Simulation summary

formula	symmetry	system	measured	theory	remark	result
RhNbO$_4$ (0 0 1) surface	Pbcn, orthorhombic	-	-	r²SCAN	-	VBM depth below vacuum 6.62 eV
TlNi$_2$GeO$_3$(AsO$_4$)	R$\bar{3}$, rhombohedral	-	-	r2SCAN+U+rVV10	-	atomic volume 12.5 Å^3/atom
Co$_3$IrGe$_3$Sb$_6$Se$_3$	R$\bar{3}$, rhombohedral	-	-	r2SCAN+rVV10	-	incompressibility 93 GPa
Cs$_2$In$_2$SiSe$_6$	I4/mcm, tetragonal	-	-	HSE	-	computed direct band gap 3.23 eV; computed energy gap including spin-orbit interaction 3.14 eV; density ρ 4.13 g/cc; E$_{compound}$ − E$_{competing}$ phases -13 meV atom⁻¹
BaAc$_3$Cu$_2$N$_4$	Amm2, orthorhombic	-	-	r²SCAN	-	formation enthalpy -0.90 eV atom⁻¹
Mo$_5$ReAsTe$_7$	P1, triclinic	slab: large	-	RPBE	-	DFT-RPBE adsorption energy E$_{ads}$ of H -0.29 eV; DFT-RPBE adsorption energy E$_{ads}$ of Cl -0.72 eV; difference in energy of adsorption (H minus Cl) at the GGA-RPBE level 0.43 eV
AgCuZrTe$_3$	C2/m, monoclinic	-	-	HSE	-	computed E$_g$ 0.69 eV
NbPd$_2$Pt	I4/mmm, tetragonal	-	-	r²SCAN	-	formation enthalpy -0.54 eV atom⁻¹
In$_8$CAs$_7$S$_{31}$F (1 1 $\bar{1}$) surface	P1, triclinic	-	-	r2SCAN+rVV10	-	E$_{surf}$ 0.42 J/m²
NbGa$_2$Al (1 1 0) surface	I$\bar{4}$m2, tetragonal	-	-	r²SCAN	-	E$_{surf}$ 1.66 J/m²
TiO2	C2/m	-	TiO2 (phase not stated): density 4.17 g/cm³, cohesive energy 6.62 eV per atom	r²SCAN	-	density ρ 3.72 g/cc; E$_{compound}$ − E$_{competing}$ phases 34 meV atom⁻¹; E$_{coh}$ 6.75 eV atom⁻¹
CuCoVO$_4$	Cmcm, orthorhombic	-	-	r2SCAN+U	-	atomic volume 11.0 Å^3/atom
Ba$_2$GdTaO$_6$	I4/m, tetragonal	-	-	r²SCAN	the magnetic order is undecided	maximum local moment m$_{max}$ 6.84 μB; magnetisation μ$_{0M}$ 0.53 T; energy by which FM order is favored over the best competing order 0.0 meV per magnetic atom
HfTiCN	P4/nmm	-	-	r²SCAN	-	incompressibility 260 GPa
LiCa$_7$Te$_8$F$_{48}$	I4mm, tetragonal	-	-	r2SCAN0	-	formation enthalpy -2.84 eV atom⁻¹
BaPdSe$_2$	Cmcm, orthorhombic	-	-	r²SCAN	-	magnetization M 0.00 Bohr magnetons per atom